First-principles data

PBE0-D3(BJ)/SMD//B3LYP-D4 gives NH4⁺-assisted W–O cleavage by aqueous HF2⁻ in the WO2(OH)-OWO2OH model of WO3 (1 M pre-complexed etchant, +3 explicit H2O, new metal-ligand bond forms first) (remark: this method missed its lab check; the change with temperature is unreliable; the metal has fewer neighbors than in many solids, so may react far more easily than its film; the metal may hold too few waters; ωB97M-V's barriers on metals are below measured ones; forms with a further bridge, which can be much lower, were left out) a lg(k/s⁻¹) per bond from Eyring theory at 80 °C and c(preassociated etchant) = 1 mol/L of 5.8.

PBE0-D3(BJ)/SMD//B3LYP-D4 predicts that the aqueous cleavage of the Ga-O bond of Ga(OH)2(H2O)-OSn(OH)3 (a cluster model of an oxide of In, Ga, Zn or Sn, such as IGZO or ITO) by OH⁻ (hydrolysis in 1 M etchant with 3 extra explicit solvent waters) (remark: this method missed its lab check; the change with temperature is unreliable; the metal has fewer neighbors than in many solids, so may react far more easily than its film; the metal may hold too few waters; ωB97M-V's barriers on metals are below measured ones; forms with a further bridge, which can be much lower, were left out) has a decadic logarithm of the Eyring–Polanyi rate per bond in s⁻¹ at 80 °C with etchant at 1 mol dm⁻³ of 9.0.

DLPNO-CCSD(T)/CBS//B3LYP-D4 plus ωB97M-V/SMD solvation predicts that Si–Si bond rupture in aqueous medium with OH⁻ as the etching species (silicon represented by the cluster Si(OH)3–SiH3) (no further explicit waters, etchant at 1 mol/L, associative path) (remark: this method missed its lab check; the change with temperature is unreliable; with so few waters the separated reactants lie too high, so the etchant seems too reactive) has a decadic logarithm of the Eyring–Polanyi rate per bond in s⁻¹ at 80 °C with etchant at 1 mol dm⁻³ of 4.2.

r2SCAN-D4/SMD//B3LYP-D4 gives the aqueous cleavage of the Si-H bond of Si(OSiH3)3-H (a cluster model of silicon's native oxide) by HF with HCl (associative route in 1 M pre-associated etchant with 3 extra explicit solvent waters) (remark: this method missed its lab check; the change with temperature is unreliable) a lg(k/s⁻¹) per bond from Eyring theory at 80 °C and c(preassociated etchant) = 1 mol/L of -2.0.

DLPNO-CCSD(T)/CBS//B3LYP-D4 plus ωB97M-V/SMD solvation predicts that silicon–hydrogen bond hydrolysis by liquid water for silicon modeled as a SiH(SiH3)2-H cluster (+3 explicit H2O, pure H2O, associative) (remark: this method missed its lab check; the change with temperature is unreliable) has a log10 of the per-bond transition state theory rate in s⁻¹ at 80 °C in pure H2O of -10.0 and a log10 of the per-bond transition state theory rate in s⁻¹ at 160 °C in pure H2O of -7.3.

LC-ωPBE-D3(BJ)/SMD//B3LYP-D4 gives the aqueous cleavage of the Si-O bond of Si(OSiH3)F2-OSiH3 (a cluster model of SiO2) by NH2O⁻ (3 further explicit waters, etchant at 1 mol/L, associative path) (remark: this method missed its lab check; the change with temperature is unreliable) a decadic logarithm of the Eyring–Polanyi rate per bond in s⁻¹ at 80 °C with etchant at 1 mol dm⁻³ of 2.7.

DLPNO-CCSD(T)/CBS//B3LYP-D4 plus ωB97M-V/SMD solvation gives OH⁻ attack on a Si(OH)3-OSi(OH)3 cluster representing SiO2 with Si–O bond rupture in aqueous medium (1 further explicit water, etchant at 1 mol/L, associative path) (remark: this method missed its lab check; the change with temperature is unreliable; with so few waters the separated reactants lie too high, so the etchant seems too reactive) a decadic logarithm of the Eyring–Polanyi rate per bond in s⁻¹ at 80 °C with etchant at 1 mol dm⁻³ of 4.6.

LC-ωPBE-D3(BJ)/SMD//B3LYP-D4 gives the aqueous cleavage of the Si-Si bond of Si(AsH2)(SiH3)(OH)-SiH3 (a cluster model of silicon with arsenic) by water (neat H₂O, direct path not via an adduct, 3 added explicit H₂O) (remark: this method missed its lab check; the change with temperature is unreliable) a log10 of the per-bond transition state theory rate in s⁻¹ at 80 °C in pure H2O of -6.7 and a log10 of the per-bond transition state theory rate in s⁻¹ at 160 °C in pure H2O of -4.7.

r2SCAN-D4/SMD//B3LYP-D4 predicts that the aqueous oxidation of the Ge-H bond of GeH(GeH3)(OH)-H (a cluster model of germanium) by HO2⁻ (3 further explicit waters, etchant at 1 mol/L, multistep oxidation) (remark: this method missed its lab check; the change with temperature is unreliable; ωB97M-V's barriers for Ge and SiGe are far above those from measured etch rates) has a decadic logarithm of the Eyring–Polanyi rate per bond in s⁻¹ at 80 °C with etchant at 1 mol dm⁻³ of 1.5.

PBE0-D3(BJ)/SMD//B3LYP-D4 predicts that the aqueous cleavage of the Ge-Ge bond of GeH(GeH3)(SiH3)-GeH3 (a cluster model of SiGe) by HF (3 further explicit waters, etchant at 1 mol/L, direct path with no adduct) (remark: this method missed its lab check; the change with temperature is unreliable; ωB97M-V's barriers for Ge and SiGe are far above those from measured etch rates) has a decadic logarithm of the Eyring–Polanyi rate per bond in s⁻¹ at 80 °C with etchant at 1 mol dm⁻³ of -13.7.

ωB97M-V/C-PCM//B3LYP-D4 gives H2F3⁻ attack on a Si(OSiH3)3-OH cluster representing SiO2 with Si–O bond rupture in aqueous medium (3 additional explicit water molecules, 1 M etchant, associative mechanism) (remark: this method missed its lab check; the change with temperature is unreliable) a decadic logarithm of the Eyring–Polanyi rate per bond in s⁻¹ at 80 °C with etchant at 1 mol dm⁻³ of 2.6.

ωB97M-V/C-PCM//B3LYP-D4 predicts that the H3PO4-aided reaction of Si(NH2)2F-NH2 (SiN cluster model) with liquid water to break the Si-N bond (3 additional explicit water molecules, 1 M etchant, associative mechanism) (remark: this method missed its lab check; the change with temperature is unreliable; ωB97M-V's Si-N barriers are far below those from measured etch rates) has a decadic logarithm of the Eyring–Polanyi rate per bond in s⁻¹ at 80 °C with etchant at 1 mol dm⁻³ of -3.0 and a decadic logarithm of the Eyring–Polanyi rate per bond in s⁻¹ at 160 °C with etchant at 1 mol dm⁻³ of -0.1.